Computed values

[MACE-MPA-0 (machine-learned potential)] PtPd2Si2 in P4/mbm: lowest optical phonon frequency at Γ (imaginary shown as negative) = 28.08 1/cm
[DFT-HSE06] YNbS4 in P2/c, on the lattice of LaNbS4: calculated minimum direct band gap = 1.797 eV
[PET-MAD-S 1.6 (machine-learned potential)] In2Si2S3O3 in P1, +1% uniaxial strain along [001] (remark: without LO-TO splitting): ω_max(Γ) = 839 1/cm
[DFT-HSE06] cubic perovskite SrFeO3 in Pm-3m, +3% uniaxial strain along [001]: lowest optical phonon frequency at Γ (imaginary shown as negative) = 149.0 1/cm
[DFT-r2SCAN] Au2PtIn in I4/mmm: e-ph resistivity at 300 K (I ∥ ab) = 12.86 micro-ohm cm, phonon resistivity ρph parallel to c at T = 300 K = 14.07 micro-ohm cm, total EPC strength λ = 0.591, 300 K electron mean free path = 7.764 nm
[DFT-r2SCAN] GaAl2P3 in Imm2, +1% uniaxial strain along [100] (remark: without LO-TO splitting): ω_max(Γ) = 446 1/cm
[DFT-HSE06] AgPd in P4/nmm, 4 + 4 superlattice: calculated band gap = 0.0 eV
[DFT-HSE06] Pb2Sn3HgS6 in Cm: volume = 26 Å³/atom
[MACE-MPA-0 (machine-learned potential)] Rb3AgBr2 in I4/mmm: VRH shear modulus G = 5.06 GPa, Hill Young's modulus EH = 12.98 GPa, elastic modulus C11 = 16.50 GPa, elastic modulus C12 = 10.19 GPa, elastic modulus C13 = 4.00 GPa, elastic modulus C33 = 20.04 GPa
[HSE12s] Hf3TiPd2 in P4mm: volume = 19 Å³/atom
[r²SCAN+rVV10] Ru4S3OCl4 in P3m1 (remark: doubtful): lowest optical phonon frequency at Γ (imaginary shown as negative) = 40.77 1/cm
[DFT (LDA)] MgZn2C3N6 in C2/m: volume = 10 Å³/atom
[BLYP] Zr2VMo2 in R-3m: volume = 18 Å³/atom
[DFT-HSE06] VAu3Cu2 in P4/mmm (remark: not the ground state; doubtful): mean density of states in a window of roughly ±0.2 eV centred on EF = 0.445 states/eV per atom
[PET-OMat-S+D3(BJ) (machine-learned potential)] Hg3SSe2 in Cmc21: compression modulus = 49 GPa
[rVV10] TiIrGe in P-6m2, +1.5% uniaxial strain along [0001]: mean density of states in a window of roughly ±0.2 eV centred on EF = 0.732 states/eV per atom, average electron speed at the Fermi level = 3.846 10⁵ m/s
[DFT-r2SCAN] Hf4AuZnN2 in P-6m2: E_form = -1.1 eV per atom
[DFT-PBEsol] Ca4InGa5Si2 in Imm2: E_form = -0.4 eV per atom
[optB88-vdW] ordered Sn0.5Ge0.2Si0.3 in R3m: mean density of states in a window of roughly ±0.2 eV centred on EF = 0.189 states/eV per atom
[r²SCAN+D3(BJ)] LaSAt in C2/m: volume = 37 Å³/atom
[DFT-PBEsol] Zr3Pt2RhZn3 in P-62m: volume = 17 Å³/atom
[vdW-DF2] SnWS2Te2 in P3m1: volume = 29 Å³/atom
[LAK] K2AgRhH6 in P-3m1: E_form = -0.3 eV per atom
[DFT-HSE06] Cd7S4Te3 in R3m: electron effective mass = 0.14 mₑ
[DFT-PBEsol] Zr3CoNi2Zn3 in P-62m (remark: without LO-TO splitting): ω_max(Γ) = 235 1/cm
[DFT-HSE06] Fr2RbH3 in I4/mmm: calculated band gap = 3.1 eV
[PET-MAD-S 1.6 (machine-learned potential)] LaYSiSe in R3m (remark: without LO-TO splitting): ω_max(Γ) = 267 1/cm
[DD-PBE0] KTlS5 in Cm: calculated minimum direct band gap = 3.091 eV
[SevenNet-l3i5 (machine-learned potential)] Sn3PbSi in R3m: lowest optical phonon frequency at Γ (imaginary shown as negative) = 15.51 1/cm
[DFT-PBEsol] Cd2Hg2S3Te in Pm: VRH shear modulus G = 14.07 GPa, Hill Young's modulus EH = 38.81 GPa, Γ-point frequency of the computational cell's topmost phonon branch = 275.1 1/cm, Poisson's ratio (Hill) = 0.380, longitudinal sound velocity vl (polycrystalline) = 3.340 km s⁻¹, polycrystalline transverse sound velocity = 1.472 km s⁻¹
[LAK] GeTe in Cmcm (remark: doubtful: it includes the strain energy of another functional's geometry): E_form = 0.0 eV per atom [observed: GeTe (R3m): formation enthalpy = -7.8 kcal/mol (298 K)]
[DFT-PBEsol] NiAs-type ScTe: mean density of states in a window of roughly ±0.2 eV centred on EF = 0.771 states/eV per atom, average electron speed at the Fermi level = 3.434 10⁵ m/s, VRH shear modulus G = 37.35 GPa, Hill Young's modulus EH = 95.26 GPa, elastic modulus C11 = 99.21 GPa, elastic modulus C12 = 39.63 GPa